First-principles data

When an As DB (AsGaIn back-bonded) near Al₂O₃/In₀.₅Ga₀.₅As(001) with As termination (1.3 Å from interface 2 on the In₀.₅Ga₀.₅As side, bottom As-terminated In₀.₅Ga₀.₅As(001) surface in contact with Al₂O₃) is calculated with r2SCAN (remark: one site in one model; shallow levels aren't counted), the stable charge state for E_F from E_V to E_C in In₀.₅Ga₀.₅As is -1 e.